Simulation summary

When a surface F atom (bonded to Si; level with the surface's top heavy atom; one of 9 alike) of fluorine-passivated Si(111) surface with one F per outermost Si atom is calculated with HSE06 ΔSCF on r2SCAN+rVV10 geometries (remark: an idealized termination), the F 1s BE (vs. E_vac, one-point calibration to experiment) is 691.82 eV.
We ran r2SCAN ΔSCF on r2SCAN+rVV10 geometries on an F atom (in F5W; bonded to W, and to Al of the surface; F-W 2.07 Å, F-surface Al 1.87 Å; one of 2 alike) of reacted WF6 (split into F5W (on Al and Ni) and F (on Al)) on bare NiAl(110) surface (coverage 1.08 per nm²) (remark: its lab check passed, but had no case like this; other products may be lower) and found that its fluorine 1s electron binding energy below the Fermi level after calibration against a single experimental peak is 685.29 eV.